First-principles data

formula; system; theory; remark; isotropic ³¹P hyperfine coupling a [MHz]; axial ³¹P hyperfine coupling b (A∥ = a + 2b) [MHz]
gallium phosphide; gallium vacancy adjacent to phosphorus-site oxygen, charge -1, spin 1/2, about C1 symmetry, nucleus: P with 4 Ga at 2.36 to 2.41 Å, 7.44 Å from the atom with the most spin; r²SCAN on HSE06 geometries; the isotropic part lacks core polarization; 38.7; 13.6